| Compound | System | Functional | Remark | Result |
|---|---|---|---|---|
| TiO2 in the rutile structure with Ti partially replaced by Ga and Ta (3 and 3, respectively, in 8 formula units) | one quasi-random arrangement, cell and ions relaxed, Imm2, parent rutile cell axes chosen with a ≤ b | DFT-LDA | not checked against measurements; undoped rutile TiO2 comes out much too soft; includes local shifts around the defects | mean polar off-centring of titanium along the a axis 0.000 Å; mean polar displacement Δ_Ti along b 0.000 Å; mean polar off-centring of titanium along the c axis 0.114 Å; ionic contribution to the polarization based on formal charges 4.2 μC cm⁻² |
| CaTiO3 in the perovskite structure with 1 La and 1 Al substituting for Ca and Ti, respectively, per 8 f.u. | single SQS, zero stress, space group P1, pseudocubic axes with a ≤ b ≤ c | DFT-LDA | not checked against measurements; includes local shifts around the defects | mean polar off-centring of titanium along the a axis 0.003 Å; mean polar displacement Δ_Ti along b 0.003 Å; mean polar off-centring of titanium along the c axis 0.006 Å; ionic contribution to the polarization based on formal charges 0.9 μC cm⁻² |
| anatase TiO2 with 1 Al for Ti and 1 F for O in 16 formula units | lowest arrangement found, stress-free, space group Pm, the ideal anatase cell's axes a ≤ b | DFT-LDA | not checked against measurements; includes local shifts around the defects | mean polar off-centring of titanium along the a axis 0.009 Å; mean polar displacement Δ_Ti along b 0.000 Å; mean polar off-centring of titanium along the c axis 0.022 Å; ionic contribution to the polarization based on formal charges 3.7 μC cm⁻² |
| TiO2 in the rutile structure with Ti partially replaced by La and P (1 and 1, respectively, in 8 formula units) | most stable configuration found, cell and ions fully relaxed, P1 symmetry, ideal rutile axes (a ≤ b) | GGA-PBEsol | not checked against measurements; the rutile cell is partly reconstructed; undoped rutile TiO2 comes out much too soft; includes local shifts around the defects | mean polar off-centring of titanium along the a axis 0.022 Å; mean polar displacement Δ_Ti along b 0.069 Å; mean polar off-centring of titanium along the c axis 0.077 Å; ionic contribution to the polarization based on formal charges 49.5 μC cm⁻² |
| perovskite-phase BaTiO3 with Ca occupying 7 of the Ba sites in 8 formula units | single SQS, zero stress, space group Pm, pseudocubic axes a ≤ b ≤ c | r2SCAN+rVV10 | not checked against measurements; includes local shifts around the defects | mean polar off-centring of titanium along the a axis 0.000 Å; mean polar displacement Δ_Ti along b 0.124 Å; mean polar off-centring of titanium along the c axis 0.105 Å |
| 12-formula-unit anatase TiO2 cell containing 2 Al_Ti and 1 oxygen vacancy (V_O) | stress-free P1 structure, one SQS configuration, indexed on the ideal anatase cell with a ≤ b | DFT-LDA | not checked against measurements; an anion lies between two sites, so this means little; includes local shifts around the defects | mean polar off-centring of titanium along the a axis 0.000 Å; mean polar displacement Δ_Ti along b 0.007 Å; mean polar off-centring of titanium along the c axis 0.031 Å; ionic contribution to the polarization based on formal charges 8.9 μC cm⁻² |
| anatase TiO2 with 2 Y for Ti and 1 Mo for Ti in 8 formula units | lowest arrangement found, stress-free, space group P1, the ideal anatase cell's axes a ≤ b | r2SCAN+rVV10 | not checked against measurements; the anatase cell is partly reconstructed; includes local shifts around the defects | mean polar off-centring of titanium along the a axis 0.003 Å; mean polar displacement Δ_Ti along b 0.124 Å; mean polar off-centring of titanium along the c axis 0.014 Å |
| anatase-phase TiO2 doped with 1 Ti-site and 1 interstitial Be per 16-formula-unit cell | minimum-energy configuration among those examined, symmetry P1, at zero applied stress, ideal anatase axes ordered a ≤ b | r2SCAN+rVV10 | not checked against measurements; includes local shifts around the defects | mean polar off-centring of titanium along the a axis 0.045 Å; mean polar displacement Δ_Ti along b 0.005 Å; mean polar off-centring of titanium along the c axis 0.020 Å |
| 12-formula-unit anatase TiO2 cell containing 2 In_Ti and 1 oxygen vacancy (V_O) | minimum-energy configuration among those examined, symmetry P1, at zero applied stress, ideal anatase axes ordered a ≤ b | r2SCAN+rVV10 | not checked against measurements; includes local shifts around the defects | mean polar off-centring of titanium along the a axis 0.007 Å; mean polar displacement Δ_Ti along b 0.003 Å; mean polar off-centring of titanium along the c axis 0.013 Å; ionic contribution to the polarization based on formal charges 2.9 μC cm⁻² |
| perovskite-phase CaTiO3 with Zr occupying 5 of the Ti sites in 8 formula units | single SQS, zero stress, space group P1, pseudocubic axes with a ≤ b ≤ c | GGA-PBEsol | not checked against measurements; includes local shifts around the defects | mean polar off-centring of titanium along the a axis 0.000 Å; mean polar displacement Δ_Ti along b 0.083 Å; mean polar off-centring of titanium along the c axis 0.080 Å |
| perovskite-phase SrTiO3 with Ba occupying 4 of the Sr sites in 8 formula units | one quasi-random cell, (001) film at +1% biaxial strain, space group Ama2, pseudocubic axes a ≤ b | DFT-LDA | not checked against measurements; for one orientation of the dopants; omits the quantum motion that keeps real SrTiO3 non-polar; includes local shifts around the defects | mean polar off-centring of titanium along the a axis 0.091 Å; mean polar displacement Δ_Ti along b 0.091 Å; mean polar off-centring of titanium along the c axis 0.000 Å |
| TiO2 in the rutile structure with Ti partially replaced by Al and Ta (1 and 1, respectively, in 8 formula units) | (101) film strained to lattice-match RuO2, minimum-energy configuration among those sampled, P1 space group, ideal rutile coordinate system | GGA-PBEsol | not checked against measurements; for one orientation of the dopants; undoped rutile TiO2 comes out much too soft; includes local shifts around the defects | mean polar off-centring of titanium along the a axis 0.024 Å; mean polar displacement Δ_Ti along b 0.023 Å; mean polar off-centring of titanium along the c axis 0.036 Å; ionic contribution to the polarization based on formal charges 7.9 μC cm⁻² |
| TiO2 in the rutile structure with Ti partially replaced by Be and Sb (1 and 2, respectively, in 8 formula units) | most stable configuration found, cell and ions fully relaxed, P1 symmetry, ideal rutile axes (a ≤ b) | GGA-PBEsol | not checked against measurements; the rutile cell is partly reconstructed; undoped rutile TiO2 comes out much too soft; includes local shifts around the defects | mean polar off-centring of titanium along the a axis 0.073 Å; mean polar displacement Δ_Ti along b 0.051 Å; mean polar off-centring of titanium along the c axis 0.060 Å |
| SrTiO3 in the perovskite structure with 1 Al and 1 F substituting for Ti and O, respectively, per 8 f.u. | lowest-energy config. found, stress = 0, SG P1, pseudocubic a ≤ b ≤ c | DFT-LDA | not checked against measurements; omits the quantum motion that keeps real SrTiO3 non-polar; includes local shifts around the defects | mean polar off-centring of titanium along the a axis 0.003 Å; mean polar displacement Δ_Ti along b 0.004 Å; mean polar off-centring of titanium along the c axis 0.057 Å |
| anatase TiO2 with 2 Lu for Ti and 1 O vacancy in 16 formula units | lowest arrangement found, stress-free, space group P1, the ideal anatase cell's axes a ≤ b | GGA-PBEsol | not checked against measurements; functionals disagree on whether it's polar; includes local shifts around the defects | mean polar off-centring of titanium along the a axis 0.006 Å; mean polar displacement Δ_Ti along b 0.013 Å; mean polar off-centring of titanium along the c axis 0.006 Å |
| rutile TiO2 with 2 Ti replaced by Ca and 2 oxygen vacancies in a supercell of 8 formula units | lowest arrangement found, stress-free, space group Amm2, the ideal rutile cell's axes a ≤ b | DFT-LDA | not checked against measurements; the rutile cell is probably only metastable; the rutile cell is partly reconstructed; its symmetry isn't settled; undoped rutile TiO2 comes out much too soft; includes local shifts around the defects | mean polar off-centring of titanium along the a axis 0.006 Å; mean polar displacement Δ_Ti along b 0.006 Å; mean polar off-centring of titanium along the c axis 0.000 Å; ionic contribution to the polarization based on formal charges 7.5 μC cm⁻² |
| TiO2 in the rutile structure with Ti partially replaced by Al and Sb (1 and 1, respectively, in 8 formula units) | lowest-energy configuration found, zero stress, space group Imm2, ideal rutile axes a ≤ b | DFT-LDA | not checked against measurements; functionals disagree on whether it's polar; undoped rutile TiO2 comes out much too soft; includes local shifts around the defects | mean polar off-centring of titanium along the a axis 0.000 Å; mean polar displacement Δ_Ti along b 0.000 Å; mean polar off-centring of titanium along the c axis 0.044 Å; ionic contribution to the polarization based on formal charges 5.8 μC cm⁻² |
| Ruddlesden–Popper (RP) compound Sr4Ti3O10 | (001) film clamped to the lattice of SrRuO3, space group Cmc21, the ideal Ruddlesden-Popper cell's axes a ≤ b | GGA-PBEsol | not checked against measurements; functionals disagree on whether it's polar; its symmetry isn't settled | mean polar off-centring of titanium along the a axis 0.010 Å; mean polar displacement Δ_Ti along b 0.010 Å; mean polar off-centring of titanium along the c axis 0.000 Å |
| rutile cell of 8 TiO2 formula units with substitution of 1 B for Ti and 1 F for O | most stable configuration found, cell and ions fully relaxed, P1 symmetry, ideal rutile axes (a ≤ b) | r2SCAN+rVV10 | not checked against measurements; undoped rutile TiO2 comes out much too soft; includes local shifts around the defects | mean polar off-centring of titanium along the a axis 0.009 Å; mean polar displacement Δ_Ti along b 0.022 Å; mean polar off-centring of titanium along the c axis 0.061 Å |
| Zr-substituted anatase TiO2 (1 Zr on Ti sites per 8 formula units) | (001) film at +2% biaxial strain, space group P2, the ideal anatase cell's axes a ≤ b | DFT-LDA | not checked against measurements; includes local shifts around the defects | mean polar off-centring of titanium along the a axis 0.008 Å; mean polar displacement Δ_Ti along b 0.008 Å; mean polar off-centring of titanium along the c axis 0.000 Å |
| BaTiO3 perovskite | (111) film at 0% biaxial strain, space group Cm, pseudocubic axes a ≤ b ≤ c | r2SCAN+rVV10 | not checked against measurements; functionals give different space groups | mean polar off-centring of titanium along the a axis 0.094 Å; mean polar displacement Δ_Ti along b 0.112 Å; mean polar off-centring of titanium along the c axis 0.112 Å |
| rutile TiO2 with 4 Ti replaced by Hf in a supercell of 8 formula units | single SQS, zero stress, space group Cm, ideal rutile axes with a ≤ b | GGA-PBEsol | not checked against measurements; undoped rutile TiO2 comes out much too soft; includes local shifts around the defects | mean polar off-centring of titanium along the a axis 0.071 Å; mean polar displacement Δ_Ti along b 0.071 Å; mean polar off-centring of titanium along the c axis 0.015 Å |
| perovskite-phase SrTiO3 with Ba occupying 1 of the Sr sites in 4 formula units | (001) film at -2% biaxial strain, space group Cmm2, pseudocubic axes a ≤ b | r2SCAN+rVV10 | not checked against measurements; for one orientation of the dopants; its symmetry isn't settled; omits the quantum motion that keeps real SrTiO3 non-polar; includes local shifts around the defects | mean polar off-centring of titanium along the a axis 0.000 Å; mean polar displacement Δ_Ti along b 0.000 Å; mean polar off-centring of titanium along the c axis 0.151 Å |
| rutile-structured TiO2 with 2 bismuth substituted for titanium and 1 missing oxygen atom per 12 formula units | most stable configuration found, cell and ions fully relaxed, P1 symmetry, ideal rutile axes (a ≤ b) | DFT-LDA | not checked against measurements; the rutile cell is partly reconstructed; the rutile cell can't hold a distortion that may lower it; functionals disagree on whether it's polar; undoped rutile TiO2 comes out much too soft; includes local shifts around the defects | mean polar off-centring of titanium along the a axis 0.062 Å; mean polar displacement Δ_Ti along b 0.075 Å; mean polar off-centring of titanium along the c axis 0.042 Å |
| CaTiO3 in the perovskite structure with 2 La and 2 Sc substituting for Ca and Ti, respectively, per 8 f.u. | single SQS, zero stress, space group P1, pseudocubic axes with a ≤ b ≤ c | GGA-PBEsol | not checked against measurements; the perovskite cell's tilts and polarity may come from its cation order; functionals disagree on how polar it is; includes local shifts around the defects | mean polar off-centring of titanium along the a axis 0.041 Å; mean polar displacement Δ_Ti along b 0.001 Å; mean polar off-centring of titanium along the c axis 0.046 Å |
| rutile-structured TiO2 with 1 zinc substituted for titanium and 1 missing oxygen atom per 12 formula units | most favorable arrangement found, cell and ions relaxed, space group Pm, axes referred to ideal rutile, a ≤ b | DFT-LDA | not checked against measurements; undoped rutile TiO2 comes out much too soft; includes local shifts around the defects | mean polar off-centring of titanium along the a axis 0.005 Å; mean polar displacement Δ_Ti along b 0.005 Å; mean polar off-centring of titanium along the c axis 0.065 Å |
| rutile TiO2 | (111) film strained 50% of the way to the lattice of SnO2, space group Cc, the ideal rutile cell's axes a ≤ b | r2SCAN+rVV10 | not checked against measurements; undoped rutile TiO2 comes out much too soft | mean polar off-centring of titanium along the a axis 0.041 Å; mean polar displacement Δ_Ti along b 0.041 Å; mean polar off-centring of titanium along the c axis 0.048 Å |
| perovskite SrTiO3 with 1 Hf for Ti in 4 formula units | (001) film at -2% biaxial strain, space group P4, pseudocubic axes a ≤ b | r2SCAN+rVV10 | not checked against measurements; for one orientation of the dopants; omits the quantum motion that keeps real SrTiO3 non-polar; includes local shifts around the defects | mean polar off-centring of titanium along the a axis 0.000 Å; mean polar displacement Δ_Ti along b 0.000 Å; mean polar off-centring of titanium along the c axis 0.099 Å |
| anatase-phase TiO2 with 2 In substituted for Ti and 2 H inserted interstitially in a cell of 8 formula units | minimum-energy configuration among those examined, symmetry P1, at zero applied stress, ideal anatase axes ordered a ≤ b | DFT-LDA | not checked against measurements; includes local shifts around the defects | mean polar off-centring of titanium along the a axis 0.014 Å; mean polar displacement Δ_Ti along b 0.035 Å; mean polar off-centring of titanium along the c axis 0.040 Å; ionic contribution to the polarization based on formal charges 3.3 μC cm⁻² |
| PbTiO3 perovskite | +2% biaxial strain in the (001) film plane, Amm2 symmetry, axes of the pseudocubic cell with a ≤ b | GGA-PBEsol | not checked against measurements | mean polar off-centring of titanium along the a axis 0.225 Å; mean polar displacement Δ_Ti along b 0.225 Å; mean polar off-centring of titanium along the c axis 0.000 Å |
| anatase TiO2 with 1 Gd for Ti and 1 Ta for Ti in 8 formula units | lowest arrangement found, stress-free, space group P1, the ideal anatase cell's axes a ≤ b | r2SCAN+rVV10 | not checked against measurements; includes local shifts around the defects | mean polar off-centring of titanium along the a axis 0.011 Å; mean polar displacement Δ_Ti along b 0.018 Å; mean polar off-centring of titanium along the c axis 0.065 Å |
| perovskite-phase SrTiO3 with Ba occupying 3 of the Sr sites in 4 formula units | lowest arrangement found, (001) film at -1% biaxial strain, space group Pm, pseudocubic axes a ≤ b | r2SCAN+rVV10 | not checked against measurements; functionals give different space groups; for one orientation of the dopants; omits the quantum motion that keeps real SrTiO3 non-polar; includes local shifts around the defects | mean polar off-centring of titanium along the a axis 0.037 Å; mean polar displacement Δ_Ti along b 0.037 Å; mean polar off-centring of titanium along the c axis 0.146 Å |